Computed values

HSEsol predicts that copper replacing platinum in A15 Nb3Pt in #223 (1 of 8 replaced) has a density of states within about 0.4 eV of the Fermi level of 0.777 states/eV per atom.
PET-OMat-S (machine-learned potential) gives the Y4RuNi3(110) surface in #123 (7.1 Å thin film) a surface energy of 1.18 J/m².
r2SCAN predicts that a (100) film of CuZn2Al (about 9 Å thick (on the ordered crystal's own axes), with Ga for the outermost Al) has a work function of 4.52 eV.
r2SCAN+SOC predicts that a neutral zirconium-on-lead antisite defect in Zr5Pb3Se in #193 (36 atoms per supercell, pure elements as reference) (remark: doubtful: it includes the strain energy of another functional's geometry) has a formation energy of 1.75 eV.
SOGGA gives manganese replacing scandium in rock-salt ScS (1 of 16 replaced) a density of states within about 0.4 eV of the Fermi level of 0.507 states/eV per atom, a spin polarisation near the Fermi level of -6.86 %, a net spin moment of the cell of 3.966 μB and a largest spin moment on one atom of 3.856 μB.
PET-OMAD-S (machine-learned potential) gives Ir4PbGe3 in #6 an elastic Debye temperature of 235.0 K.
PBEsol gives V3C in #63 a density of states within about 0.2 eV of the Fermi level of 0.529 states/eV per atom, a shear modulus (Hill average) of 143.5 GPa, a Young's modulus (Hill average) of 364.5 GPa, a Poisson's ratio (Hill average) of 0.270, a longitudinal speed of sound in a polycrystal of 8.365 km/s and a transverse speed of sound in a polycrystal of 4.695 km/s.
HSE06 gives Se4TeO in #5 a median energy of the optical transitions of 3.502 eV.
HSE06 predicts that Cd2Hg2Se3Te in P3m1 has a calculated gap between filled and empty levels of 0.178 eV.
WC predicts that the InSeO3F(001) surface in #2 (13.1 Å thin film) (remark: doubtful: it includes the strain energy of another functional's geometry) has a surface energy of 0.39 J/m².
HSE06 predicts that selenium replacing tellurium in a sheet of Li2TeI6 (1 of 7 replaced) has a calculated widest gap near the Fermi level of 2.577 eV and a calculated gap between filled and empty levels of 2.577 eV.
PBEsol predicts that a neutral vacancy on the iron sublattice (11-fold site) in ordered Fe5Ga0.5Al2.5 in #5 (32-atom simulation cell) has a density of states within about 0.4 eV of the Fermi level of 0.786 states/eV per atom, a spin polarisation near the Fermi level of -34.69 %, a net spin moment of the cell of 37.13 μB and a largest spin moment on one atom of 2.295 μB.
HISS predicts that a (101) film of VPd3Cu2 (about 13 Å thick ({301} on the underlying tetragonal axes), with Au for the outermost Cu) has a calculated band gap of 0.00 eV.
r2SCAN0 gives Pb4SeTe3 in Pm a calculated widest gap near the Fermi level of 1.185 eV and a calculated gap between filled and empty levels of 1.185 eV.
LDA gives SnSi3CGe3 in #38 (remark: doubtful: it includes the strain energy of another functional's geometry) a formation energy of 0.38 eV per atom.
LDA gives the NiCu(10-11) surface in #166 (8.5 Å thin film) a density of states within about 0.2 eV of the Fermi level of 1.205 states/eV per atom, a spin polarisation near the Fermi level of -64.08 % and a largest spin moment on one atom of 0.488 μB.
HSE06 predicts that the Nb2Mn3Al(10-10) surface in #194 (8.3 Å thin film) (remark: doubtful: it includes the strain energy of another functional's geometry) has a surface energy of 2.39 J/m².
r2SCAN gives the CsPbAs(010) surface in #160 (19.6 Å thin film) a calculated band gap of 0.49 eV.
SOGGA predicts that the Ca8RhAg2(110) surface in #12 (10.0 Å thin film) has a density of states within about 0.2 eV of the Fermi level of 0.807 states/eV per atom.
rMS-RPBEl gives a neutral niobium-on-tantalum antisite defect (3-fold site) in ordered Ta0.5Nb0.5C in #157 (36 atoms per supercell, pure elements as reference) (remark: doubtful: it includes the strain energy of another functional's geometry) a formation energy of -0.16 eV.
HISS gives the (010) surface of MgZnS2 in Pnma (7.3 Å film) (remark: doubtful: it includes the strain energy of another functional's geometry) a surface energy of 0.43 J/m².
PBEsol gives arsenic replacing nitrogen (next to 1 Ta and 5 Zr) in Zr5TaN6 in #6 (1 of 12 replaced) a density of states within about 0.4 eV of the Fermi level of 0.331 states/eV per atom.
HSE06 predicts that Cu4Tl3InTe8 in #5 has a calculated band gap of 0.17 eV.
HSE06 predicts that SrCa8Bi6 in R-3 has a calculated band gap of 0.92 eV.
HSE06+D3 predicts that an ultrathin sheet of MgTe in #166 (2 layers thick) has an ionization energy of 6.29 eV.
HSE06 gives Sn4Si4C5Ge3 in #1 a density of states within about 0.4 eV of the Fermi level of 0.070 states/eV per atom.
LDA gives bismuth replacing beryllium in B3 BeS (Bi doping level: 12.5%) (remark: doubtful) a net spin moment of the cell of 0.000 μB and a largest spin moment on one atom of 0.000 μB.
PBEsol gives FeAgO4 in #88 a volume of 11.4 Å³ per atom.
v2-sregTM gives the ScAuSi(11-20) surface in #187 (8.4 Å thin film) a work function of 4.32 eV.
MACE-MPA-0 (machine-learned potential) gives Ac4CuAg3O4SeS3 in #8 a formation energy of -2.06 eV per atom.
r2SCAN gives Ti5Te4 in I4/m a density of states within about 0.4 eV of the Fermi level of 0.851 states/eV per atom.
HISS predicts that LaNbSi3 in #194 has a density of states within about 0.4 eV of the Fermi level of 0.312 states/eV per atom.